rev-vdW-DF2 gives SiHN(C(CH$_3$)(NCH$_3$))(CH$_3$)(ads) on Ru(10-11) (remark: this method missed its lab check; some starts fell apart, so it may be short-lived) a ΔE$_{form}$ (ref. CH$_4$(g), NH$_3$(g), SiH$_4$(g), H$_2$(g)) of 0.17 eV.
DD-r²SCAN + one-dimensional multiphonon theory with HSE06 coupling predicts that a pair made of a substitutional P impurity at the Si site and H in an interstitial position (P$_{\mathrm{Si}}$–H$_{\mathrm{i}}$) in 4H-silicon carbide (at the h site of Si, total magnetic moment 1 μ_B for q = +1 and 0 μ_B for q = 0, metastable configuration for q = 0) (remark: one charge is never the lowest (negative U); from an extrapolated curve; other routes probably dominate; such values missed their lab check badly, and real capture can be far faster) has a direct NMP electron capture cross section, 300 K, charge state +1 of 2.3e-21 cm².
ωB97M-V/C-PCM//B3LYP-D4 gives the scission of the germanium–oxygen bond in Ge(OH)$_3$-OSi(OH)$_3$ (a molecular model for the oxide of SiGe) by HCl in water (3 additional explicit water molecules, 1 M preassociated etchant, associative pathway) (remark: this method missed its lab check) a Gibbs free energy of the reactant complex relative to the separated reactants at 25 °C of 12.8 kJ/mol, a G$_{rel}$ of the 1st TS (forming Ge–Cl bond, 25 °C, zero at separated reactants) of 12.3 kJ/mol, a Gibbs energy change from the separated reactants to the first intermediate (adduct) at 25 °C of 9.4 kJ/mol, a relative Gibbs energy of TS2 (hydrogen transfer, 25 °C, separated reactants as zero) of 14.2 kJ/mol, a free energy of intermediate 2 (an adduct) with respect to the isolated reactants at 25 °C of 7.7 kJ/mol and a Gibbs free energy of TS3 (Ge-O bond cleavage) relative to the separated reactants at 25 °C of 16.8 kJ/mol.
r2SCAN gives the Ru_Cu-H_i pair in Cu (copper) (space group Fm-3m) (108-site cell, d$_{pair}$ = 4.01 Å, 1 host neighbor in common, CN(H–Cu) = 6) a change in relaxation volume upon pair formation of 0.1 Å^3, a greatest distance moved by a host atom of 0.05 Å, a net Bader charge of ruthenium of -0.26 e, a minimum Ru-Cu distance of 2.54 Å, a displacement of Ru from the ideal lattice site of 0.01 Å and a net Bader charge of hydrogen of -0.28 e.
r²SCAN+rVV10 predicts that H2 adsorbed on Si(100)-(2×1), with one H on each dimer atom, carrying the product of Si-H* + MoCl5 → Si-MoCl4* + HCl (in-plane cell area 1.18 nm²) has a nearest-neighbor distance from the molecule's H to surface Mo of 3.62 Å.
r2SCAN predicts that titanium interstitial in amorphous Ta$_4$N$_5$ (initial guess: largest voids, structure relaxed, mean across sites) (remark: a learned potential made the glass) has a net Bader charge on Ti in the relaxed resting position of 1.76 e, a Bader volume of Ti at its equilibrium site of 8.5 Å^3, a Ti magmom, relaxed site of 0.0 Bohr magnetons and a distance from Ti to its nearest neighbor at rest of 1.96 Å.
r2SCAN gives LuAg$_4$ (space group I4/m) (r2SCAN-relaxed structure) a mean Fermi velocity v$_F$ of 8.07 ×10⁵ m/s.
ωB97M-V//ωB97X-D3(BJ) gives the homogeneous gas-phase silylation step Ti(CH$_3$)Cl$_3$ + SiH$_4$ → Ti(SiH$_3$)(CH$_3$)Cl$_2$ + HCl an Eckart tunneling correction factor for the highest transition state at 100 °C of 1.1, an Eckart tunneling correction factor for the highest transition state at 200 °C of 1.1, an Eckart tunneling correction factor for the highest transition state at 300 °C of 1 and an Eckart tunneling correction factor for the highest transition state at 400 °C of 1.
transition-state theory on rev-vdW-DF2//r²SCAN+rVV10 predicts that the reaction aniline → NHPh* + H* (by N-H scission) on amorphous InGaZnO$_4$ film surface with an areal OH density of 6.9/nm² (lateral cell area 1.16 nm², under 10 Pa of gas) (remark: this method missed its lab check on sticking probabilities; one patch of a glass that a learned potential made; the slab has a lower form; with estimated vibrations) has an E$_a$(from adsorbed state, 250 °C) in the Arrhenius rate law of 0.43 eV, a log10 of the rate constant from the adsorbed state in s⁻¹ at 250 °C of 9.2, a log10 of the backward rate constant (s⁻¹) at 250 °C of 7.4 and a log10 of the forward rate per site in s⁻¹ at 250 °C, ignoring the reverse reaction of 3.3.
B3LYP-D4/C-PCM gives the first transition state in the aqueous cleavage of the Ge-Ge bond of Ge(OH)3-GeH3 (a cluster model of germanium) by F⁻ (3 further explicit waters, etchant at 1 mol/L, associative path; at this point: Ge-F forms) a length of the Ge–Ge bond to the leaving group of 2.427 Å, an absolute value of the imaginary frequency of 58 cm^-1, a Ge···F distance for the bond being formed of 2.451 Å and an attack angle relative to the bond to the leaving group of 78 deg.
TASK gives V_O near the a-HfO$_2$/a-In$_3$GaZn$_2$O$_8$ interface (6.4 Å from interface 1 on the amorphous In$_3$GaZn$_2$O$_8$ side) (remark: one site in one model; shallow levels aren't counted; a lower structure may be missing) a preferred charge state for a Fermi level at the valence band top of amorphous In$_3$GaZn$_2$O$_8$ of 2 e and a stable charge q with the Fermi energy at the amorphous In$_3$GaZn$_2$O$_8$ conduction-band edge of 0.00 e.
ωB97M-V//ωB97X-D3(BJ) gives the gas-phase reaction e + HCOF → HCO + F⁺ + 2e (remark: not checked against measurements) a reaction threshold energy from thermochemistry at 0 K of 22.59 eV.